Computed values

Crystal & Space group & Functional & Cell volume per atom [Å³/atom] \\
\hline
Bi₄Sb₃Te & No. 6 & r²SCAN+rVV10 & 32.8 \\
CaSb₂F₁₂ & No. 2 & HSE06+D3 & 15.0 \\